{"compound": "Cu4Ge", "space_group": "I4/m", "method": "DFT-r2SCAN", "calculated band gap [eV]": 0.00}
{"compound": "Rh3PdIn4", "space_group": "Im-3m, #229", "method": "r2SCAN+rVV10", "calculated band gap [eV]": 0.00}
{"compound": "GaSe3", "space_group": "P-1", "method": "DFT-HSE06", "calculated band gap [eV]": 2.38}
{"compound": "Ca2H2Te", "space_group": "I4/mmm, #139", "method": "DFT-HSE06", "calculated band gap [eV]": 1.85}
{"compound": "CsRbAgTaTe4", "space_group": "P-1, #2", "method": "DFT-HSE06", "calculated band gap [eV]": 1.89}
{"compound": "LaBeSbO5", "space_group": "C2/c", "method": "DD-r2SCANH with spin-orbit coupling", "calculated band gap [eV]": 6.32}
{"compound": "CaPb4Se5", "space_group": "I4/m", "method": "DFT-HSE06", "calculated band gap [eV]": 1.43}
{"compound": "LiGa3As2Se2", "space_group": "P-4m2, #115", "method": "evGW0", "calculated band gap [eV]": 2.13}
{"compound": "CdSe2O5", "space_group": "C2/c, #15", "method": "r2SCAN+D4", "calculated band gap [eV]": 3.62}
{"compound": "Pt5Te4", "space_group": "P21/c, #14", "method": "DFT-r2SCAN", "calculated band gap [eV]": 0.00}
{"compound": "W4B4Se11S", "space_group": "P-3m1, #164", "method": "an optimally tuned hybrid with spin-orbit coupling", "calculated band gap [eV]": 1.66}
{"compound": "CaHBr", "space_group": "P4/nmm", "method": "DFT-HSE06", "calculated band gap [eV]": 5.20}
{"compound": "LaTaO4", "space_group": "P21/c", "method": "DFT-HSE06", "calculated band gap [eV]": 5.03}
{"compound": "Au2InAlTe4", "space_group": "I-4", "method": "DFT-HSE06", "calculated band gap [eV]": 0.63}
{"compound": "Mg3Al4C4S", "space_group": "R-3m, #166", "method": "DFT-HSE06", "calculated band gap [eV]": 2.48}
{"compound": "Al4Rh2O9", "space_group": "C2/m, #12", "method": "DFT-HSE06", "calculated band gap [eV]": 3.62}
{"compound": "Fe2WO6", "space_group": "P42/mnm, #136", "method": "r2SCAN+U", "calculated band gap [eV]": 2.30}
{"compound": "α-Y2TiO5", "method": "DFT-HSE06", "calculated band gap [eV]": 5.19}
{"compound": "Ra2YBiO6", "space_group": "Fm-3m, #225", "method": "DFT-HSE06", "calculated band gap [eV]": 3.57}
{"compound": "TiAgIn", "space_group": "F-43m, #216", "method": "DFT-HSE06", "calculated band gap [eV]": 0.22}
{"compound": "Tl2CdGeTe4", "space_group": "I-42m, #121", "method": "DFT-r2SCAN", "calculated band gap [eV]": 0.71}
{"compound": "cinnabar HgTe", "experiment": "HgTe (phase not stated): band gap 0.0 eV (zero-gap material)", "method": "DFT-HSE06", "calculated band gap [eV]": 1.27}
{"compound": "TlYO2", "space_group": "R-3m", "method": "DFT-HSE06", "calculated band gap [eV]": 2.29}
{"compound": "BePtS", "space_group": "Pca21", "method": "DFT-HSE06", "calculated band gap [eV]": 0.35}